DFT results

At the DD-RSH-CAM level, an erbium substitutional on zirconium in ordered Hf₀.₅Zr₀.₅O₂ (Cmmm) (remark: a lower state may be missing; the carriers may be the host's own; a charge may not be stable; this method missed its lab check; 4f levels left out) shows a transition level above valence band (+1/0) of 1.02 eV.
At the r2SCAN+rVV10 on r2SCAN geometries level, interstitial Ta in amorphous Si₃N₄ (mean over the most stable site of each cell) (remark: not checked against measurements; a learned potential made the glass; the guest binds to a flaw of the glass in some cells) shows a transition level above valence band (+3/+2) of 0.61 eV and a transition level above valence band (+2/+1) of 0.98 eV.
At the HISS level, O on C's site next to a vacancy of C in 4H-SiC (P63mc) (on the hexagonal site of C and the quasi-cubic site of C, net spin 0 μB at charge 0 and 1 μB at charge -1, in a metastable form at charge 0) (remark: this method missed its lab check) shows a transition level above valence band (0/-1) of 3.40 eV and a transition level below conduction band (0/-1) of 0.28 eV.
According to r2SCAN, a boron substitutional on silicon paired with a magnesium substitutional on silicon in beta-N₄Si₃ (P6₃/m) (lowest-energy configuration for each charge state) (remark: the pair may not be bound; not checked against measurements) has a transition level above valence band (-2/-3) of 2.06 eV, a pressure coefficient of the transition level's height above the valence band (-2/-3) of 6 meV/GPa and a pressure coefficient of the transition level's depth below the conduction band (-2/-3) of 8 meV/GPa.